When the O atom (of those within 4 Å) whose 1s level changes most at an O vacancy (charge +2) in a-InGaZnO (In:Ga:Zn = 5:1:6) is calculated with LAK with a full core hole on r²SCAN geometries (remark: such values missed their lab check; a learned potential made the glass; some sites aren't minima in HSE06; some sites include a lasting rearrangement of the glass), the shift of the centroid of the O K-edge absorption (relative to the same atom without the defect, mean over the 5 sites where it's bonded to 1 In, 1 Ga and 2 Zn) is -0.11 eV and the shift of the centroid of the O K-edge absorption (relative to the same atom without the defect, mean over the 5 sites where it's bonded to 1 In and 3 Zn) is -0.17 eV.

We ran LAK with a full core hole on r²SCAN geometries on the O atom (of those within 4 Å) whose 1s level changes most at an O vacancy (charge +2) in amorphous In-Ga-Zn oxide (In:Ga:Zn = 1:4:1) (remark: such values missed their lab check; a learned potential made the glass; most sites include a lasting rearrangement of the glass) and found that its shift of the centroid of the O K-edge absorption (relative to the same atom without the defect, mean over 34 sites) is -0.11 eV, its shift of the centroid of the O K-edge absorption (relative to the same atom without the defect, lowest of 34 sites) is -0.71 eV, its shift of the centroid of the O K-edge absorption (relative to the same atom without the defect, highest of 34 sites) is 0.99 eV, its scatter (1σ) of the shift of the centroid of the O K-edge absorption (over 34 sites) is 0.29 eV, its shift of the centroid of the O K-edge absorption (relative to the same atom without the defect, mean over the 4 sites where it's bonded to 2 Ga and 1 Zn) is -0.16 eV and its shift of the centroid of the O K-edge absorption (relative to the same atom without the defect, mean over the 11 sites where it's bonded to 3 Ga) is -0.15 eV.